Calculated properties

The (100) face of Rh1 Si2 Ti2 (space group C2/m, #12) (8.6 Å film) was studied in vdW-DF2, where its work function equals 4.48 eV.
Within r2SCAN+SOC, the (001) face of Ba1 Rh4 Sn6 (space group I-42m, #121) (14.4 Å film) is found to have a work function of 4.21 eV.
Within LDA, a sheet of VTaCSe2 (space group P3m1) (2 layers) (remark: doubtful) is found to have a work function of 5.06 eV.
Within r²SCAN, the (010) face of Hf1 N4 Ti1 Zr2 (space group C2/m, #12) (4.7 Å film) is found to have a work function of 3.16 eV.